Calculated properties

r²SCAN predicts that Sr3Cu4Ag2 (space group C2/m) has a per-atom electron population of the occupied Cu(3d) states of 9.9, a DOS-weighted average of E − EF over occupied Cu 3d states of -2.80 eV, a per-atom electron population of the occupied Ag(4d) states of 9.9 and a DOS-weighted average of E − EF over occupied Ag 4d states of -5.28 eV.
r²SCAN gives CaPd2PtB (space group P4/mmm) a per-atom electron population of the occupied Pd(4d) states of 9.4, a DOS-weighted average of E − EF over occupied Pd 4d states of -3.38 eV, a per-atom electron population of the occupied Pt(5d) states of 9.0, a DOS-weighted average of E − EF over occupied Pt 5d states of -3.79 eV, a per-atom electron population of the occupied B(2p) states of 2.6 and a DOS-weighted average of E − EF over occupied B 2p states of -4.73 eV.
r²SCAN predicts that Sc2Rh5GeSi2 (space group P4/mbm) has a per-atom electron population of the occupied Ge(4p) states of 2.8, a DOS-weighted average of E − EF over occupied Ge 4p states of -4.06 eV, a per-atom electron population of the occupied Si(3p) states of 2.7 and a DOS-weighted average of E − EF over occupied Si 3p states of -4.94 eV.
r²SCAN predicts that CeEuCoH6 (space group F-43m) has a per-atom electron population of the occupied Eu(4f) states of 6.9, an occupied Eu 4f band center relative to the valence band maximum of -0.37 eV, a per-atom electron population of the occupied Co(3d) states of 7.8, an occupied Co 3d band center relative to the valence band maximum of -2.73 eV, a per-atom electron population of the occupied H(1s) states of 1.2 and an occupied H 1s band center relative to the valence band maximum of -5.36 eV.
r2SCAN+U gives NiAuO2 (space group R-3m) a per-atom electron population of the occupied Ni(3d) states of 8.1, a DOS-weighted average of E − EF over occupied Ni 3d states of -3.29 eV, a per-atom electron population of the occupied Au(5d) states of 9.3, a DOS-weighted average of E − EF over occupied Au 5d states of -3.92 eV, a per-atom electron population of the occupied O(2p) states of 5.0 and a DOS-weighted average of E − EF over occupied O 2p states of -4.13 eV.
r²SCAN predicts that RuRhGaSi (space group F-43m) has a per-atom electron population of the occupied Ru(4d) states of 7.6, a DOS-weighted average of E − EF over occupied Ru 4d states of -3.28 eV, a per-atom electron population of the occupied Rh(4d) states of 8.4, a DOS-weighted average of E − EF over occupied Rh 4d states of -3.93 eV, a per-atom electron population of the occupied Ga(4s) states of 1.0 and a DOS-weighted average of E − EF over occupied Ga 4s states of -8.63 eV.
r²SCAN gives AgAlGe2O6 (space group C2/c) a per-atom electron population of the occupied Ag(4d) states of 9.9, an occupied Ag 4d band center relative to the valence band maximum of -1.65 eV, a per-atom electron population of the occupied Al(3p) states of 0.7, an occupied Al 3p band center relative to the valence band maximum of -4.72 eV, a per-atom electron population of the occupied Ge(4s) states of 0.5 and an occupied Ge 4s band center relative to the valence band maximum of -8.97 eV.
r²SCAN predicts that Ti3Ni2Ga3 (space group P-62m) has a per-atom electron population of the occupied Ga(4p) states of 2.5 and a DOS-weighted average of E − EF over occupied Ga 4p states of -3.33 eV.
r²SCAN gives β-antimony trioxide a per-atom electron population of the occupied Sb(5s) states of 1.5, an occupied Sb 5s band center relative to the valence band maximum of -6.44 eV, a per-atom electron population of the occupied Sb(5p) states of 1.6, an occupied Sb 5p band center relative to the valence band maximum of -3.76 eV, a per-atom electron population of the occupied O(2p) states of 5.0 and an occupied O 2p band center relative to the valence band maximum of -3.49 eV.
r²SCAN predicts that Na2MgNpSe4 (space group P2/m) has a per-atom electron population of the occupied Np(6d) states of 2.3, a per-atom electron population of the occupied Np(5f) states of 4.0, an occupied Np 5f band center relative to the valence band maximum of -0.77 eV, a per-atom electron population of the occupied Se(4p) states of 4.9 and an occupied Se 4p band center relative to the valence band maximum of -1.76 eV.
r2SCAN+rVV10 gives RbAgSrCl4 (space group P2_1/m) a per-atom electron population of the occupied Rb(4p) states of 6.0, an occupied Rb 4p band center relative to the valence band maximum of -9.65 eV, a per-atom electron population of the occupied Ag(4d) states of 9.9, an occupied Ag 4d band center relative to the valence band maximum of -1.94 eV, a per-atom electron population of the occupied Cl(3p) states of 5.7 and an occupied Cl 3p band center relative to the valence band maximum of -2.24 eV.
r²SCAN gives Ta2Cr4Ge3C3 (space group C2/c) a per-atom electron population of the occupied Ta(5d) states of 3.9, a DOS-weighted average of E − EF over occupied Ta 5d states of -4.04 eV, a per-atom electron population of the occupied Cr(3d) states of 5.1, a DOS-weighted average of E − EF over occupied Cr 3d states of -2.75 eV, a per-atom electron population of the occupied Ge(4s) states of 1.4 and a DOS-weighted average of E − EF over occupied Ge 4s states of -9.34 eV.
r²SCAN gives BaS3O9 (space group P2_1) a per-atom electron population of the occupied Ba(5p) states of 6.0, an occupied Ba 5p band center relative to the valence band maximum of -10.20 eV, a per-atom electron population of the occupied S(3p) states of 1.6, an occupied S 3p band center relative to the valence band maximum of -5.48 eV, a per-atom electron population of the occupied O(2p) states of 4.8 and an occupied O 2p band center relative to the valence band maximum of -2.85 eV.
r²SCAN predicts that Sr2Mg4AlSn3 (space group P-4m2) has a per-atom electron population of the occupied Al(3p) states of 2.8, a DOS-weighted average of E − EF over occupied Al 3p states of -2.05 eV, a per-atom electron population of the occupied Sn(5s) states of 1.7, a DOS-weighted average of E − EF over occupied Sn 5s states of -7.37 eV, a per-atom electron population of the occupied Sn(5p) states of 4.2 and a DOS-weighted average of E − EF over occupied Sn 5p states of -2.05 eV.
r²SCAN gives ZrPd4In3 (space group P4/mmm) a per-atom electron population of the occupied In(5p) states of 2.2 and a DOS-weighted average of E − EF over occupied In 5p states of -3.45 eV.
r²SCAN gives Ca2PuIr2 (space group Immm) a per-atom electron population of the occupied Pu(6d) states of 3.1, a DOS-weighted average of E − EF over occupied Pu 6d states of -2.46 eV, a per-atom electron population of the occupied Pu(5f) states of 5.5, a DOS-weighted average of E − EF over occupied Pu 5f states of -1.16 eV, a per-atom electron population of the occupied Ir(5d) states of 8.1 and a DOS-weighted average of E − EF over occupied Ir 5d states of -2.74 eV.
r²SCAN predicts that PrMn2Si2 (space group I4/mmm) has a per-atom electron population of the occupied Pr(5d) states of 2.4, a DOS-weighted average of E − EF over occupied Pr 5d states of -2.91 eV, a per-atom electron population of the occupied Mn(3d) states of 5.6, a DOS-weighted average of E − EF over occupied Mn 3d states of -3.20 eV, a per-atom electron population of the occupied Si(3p) states of 3.2 and a DOS-weighted average of E − EF over occupied Si 3p states of -3.29 eV.
r²SCAN gives HfAuGa (space group F-43m) a per-atom electron population of the occupied Hf(5d) states of 3.0, an occupied Hf 5d band center relative to the valence band maximum of -2.40 eV, a per-atom electron population of the occupied Au(5d) states of 9.3, an occupied Au 5d band center relative to the valence band maximum of -5.75 eV, a per-atom electron population of the occupied Ga(4s) states of 1.2 and an occupied Ga 4s band center relative to the valence band maximum of -6.39 eV.
r2SCAN+rVV10 gives Ba2AcPaAs4 (space group P2/m) a per-atom electron population of the occupied Ba(5p) states of 6.0, an occupied Ba 5p band center relative to the valence band maximum of -13.15 eV, a per-atom electron population of the occupied Ac(6d) states of 2.0, a per-atom electron population of the occupied Ac(5f) states of 0.4, an occupied Ac 5f band center relative to the valence band maximum of -2.48 eV and a per-atom electron population of the occupied Pa(6d) states of 2.8.
r2SCAN+rVV10 predicts that C12H14N2O3S (space group P-1) has a per-atom electron population of the occupied N(2p) states of 3.7, an occupied N 2p band center relative to the valence band maximum of -4.92 eV, a per-atom electron population of the occupied S(3p) states of 1.3 and an occupied S 3p band center relative to the valence band maximum of -7.54 eV.
r²SCAN gives Co2Pt7 (space group Fmmm) a per-atom electron population of the occupied Co(3d) states of 7.5, a DOS-weighted average of E − EF over occupied Co 3d states of -2.93 eV, a per-atom electron population of the occupied Pt(5d) states of 9.0 and a DOS-weighted average of E − EF over occupied Pt 5d states of -3.50 eV.
r2SCAN+U predicts that MgFeTi(PO4)3 (space group R3c) has a per-atom electron population of the occupied Fe(3d) states of 5.6, an occupied Fe 3d band center relative to the valence band maximum of -5.51 eV, a per-atom electron population of the occupied Ti(3d) states of 1.9, an occupied Ti 3d band center relative to the valence band maximum of -4.08 eV, a per-atom electron population of the occupied P(3p) states of 1.0 and an occupied P 3p band center relative to the valence band maximum of -5.28 eV.
r²SCAN predicts that K3Hg2CdF9 (space group P-3m1) has a per-atom electron population of the occupied K(3p) states of 6.0, an occupied K 3p band center relative to the valence band maximum of -12.03 eV, a per-atom electron population of the occupied Hg(5d) states of 9.9, an occupied Hg 5d band center relative to the valence band maximum of -4.28 eV, a per-atom electron population of the occupied Cd(4d) states of 9.9 and an occupied Cd 4d band center relative to the valence band maximum of -5.77 eV.
r²SCAN gives Zr6PdBi2 (space group P-62m) a per-atom electron population of the occupied Zr(4d) states of 3.1, a DOS-weighted average of E − EF over occupied Zr 4d states of -1.63 eV, a per-atom electron population of the occupied Pd(4d) states of 9.0, a DOS-weighted average of E − EF over occupied Pd 4d states of -4.22 eV, a per-atom electron population of the occupied Bi(6s) states of 1.6 and a DOS-weighted average of E − EF over occupied Bi 6s states of -11.77 eV.
r²SCAN gives V12GaSi3 (space group Pmmm) a per-atom electron population of the occupied Si(3p) states of 3.2 and a DOS-weighted average of E − EF over occupied Si 3p states of -3.56 eV.
r2SCAN+U+rVV10 predicts that RbCoRuCl6 (space group C2) has a per-atom electron population of the occupied Cl(3p) states of 5.5 and an occupied Cl 3p band center relative to the valence band maximum of -3.39 eV.
r²SCAN predicts that Ca3CuIrO6 (space group C2/c) has a per-atom electron population of the occupied Cu(3d) states of 9.3, an occupied Cu 3d band center relative to the valence band maximum of -3.15 eV, a per-atom electron population of the occupied Ir(5d) states of 6.7, an occupied Ir 5d band center relative to the valence band maximum of -3.81 eV, a per-atom electron population of the occupied O(2p) states of 5.2 and an occupied O 2p band center relative to the valence band maximum of -3.92 eV.
r²SCAN gives HfPd3Zn2 (space group P-3m1) a per-atom electron population of the occupied Hf(5d) states of 3.0, a DOS-weighted average of E − EF over occupied Hf 5d states of -3.20 eV, a per-atom electron population of the occupied Pd(4d) states of 9.4, a DOS-weighted average of E − EF over occupied Pd 4d states of -3.66 eV, a per-atom electron population of the occupied Zn(3d) states of 10 and a DOS-weighted average of E − EF over occupied Zn 3d states of -7.43 eV.
r²SCAN predicts that V4Mo2C3As3 (space group C2/c) has a per-atom electron population of the occupied V(3d) states of 3.9, a DOS-weighted average of E − EF over occupied V 3d states of -2.98 eV, a per-atom electron population of the occupied Mo(4d) states of 5.2, a DOS-weighted average of E − EF over occupied Mo 4d states of -3.90 eV, a per-atom electron population of the occupied C(2p) states of 3.3 and a DOS-weighted average of E − EF over occupied C 2p states of -4.96 eV.
r²SCAN predicts that Y2Cu4GeSi3 (space group P-4m2) has a per-atom electron population of the occupied Y(4d) states of 2.3, a DOS-weighted average of E − EF over occupied Y 4d states of -2.87 eV, a per-atom electron population of the occupied Cu(3d) states of 9.7, a DOS-weighted average of E − EF over occupied Cu 3d states of -3.95 eV, a per-atom electron population of the occupied Ge(4s) states of 1.5 and a DOS-weighted average of E − EF over occupied Ge 4s states of -9.11 eV.
r²SCAN gives ScMn3Ge2 (space group P63/mmc) a per-atom electron population of the occupied Ge(4p) states of 3.5 and a DOS-weighted average of E − EF over occupied Ge 4p states of -3.39 eV.
r²SCAN predicts that NaLi2AcAs2 (space group P-3m1) has a per-atom electron population of the occupied Ac(6d) states of 2.0, a per-atom electron population of the occupied Ac(5f) states of 0.4, an occupied Ac 5f band center relative to the valence band maximum of -2.31 eV, a per-atom electron population of the occupied As(4s) states of 1.6, an occupied As 4s band center relative to the valence band maximum of -9.56 eV and a per-atom electron population of the occupied As(4p) states of 4.4.